Computed values

ordered Hf0.5Ti0.5SiO4 (No. 119), neutral V_Si (site 1 of 2), 36-atom cell, from the pure elements by RPBE (remark: doubtful: it includes the strain energy of another functional's geometry) => formation energy 13.9 eV